DFT results

Within HSE06 with r2SCAN's spin-orbit shift, the 2D heterostructure GaS/MoSi$_{2}$N$_{4}$ is found to have a theoretical band gap of MoSi$_{2}$N$_{4}$ of 2.40 eV and a theoretical band gap of GaS of 3.30 eV.
Ti on CdTe(001) was studied in r2SCAN with HSE06 band edges (remark: this method failed a lab check: a barrier's change between two contacts on one III–V crystal; this method failed a lab check: a barrier's change between two nitrides or other such compounds on Si or Ge), where its Φ$_{Bn}$ equals 0.256 eV and its Φ$_{Bp}$ equals 0.987 eV. When Ti on CdTe is measured, the Schottky barrier for holes is 1.15 eV.